Simulation summary

We ran DD-RSH-CAM on the point defect Ta_{Mg} in normal spinel magnesium aluminium oxide and found that its distance from the Ta atom to its nearest neighbour, O (charge +3) is 1.83 Å, its displacement of the Ta atom from the lattice site (charge +3) is 0.00 Å, its distance from the Ta atom to its nearest neighbour, O (charge +2) is 1.92 Å, its displacement of the Ta atom from the lattice site (charge +2) is 0.01 Å, its distance from the Ta atom to its nearest neighbour, O (charge +1) is 2.01 Å and its displacement of the Ta atom from the lattice site (charge +1) is 0.01 Å.
When MoF6* → MoF5* + F* over Si-terminated tetragonal MoSi2(112) in the presence of 3.2 N(CH3)2 per nm² (1.24 nm² of surface per periodic cell) is calculated with rev-vdW-DF2 (remark: the saddle is mainly another motion than the bond's breaking), the Mo-F distance in the transition state (breaking bond) is 2.25 Å, the magnitude of the transition state's imaginary frequency (rigid slab) is 34 cm-1, the net Bader charge on the adsorbate in the transition state is -1.86 e and the zero-point correction to the forward barrier is 0.00 eV.